| Formula | Space group | Theory | Surface energy γ [J/m^2] |
|---|---|---|---|
| Nb2ScCs3O8(01-11) surface | P-3m1 | r2SCAN meta-GGA | 0.40 |
| Ta2ZrB6(10-12) surface | P6/mmm | r2SCAN meta-GGA | 2.50 |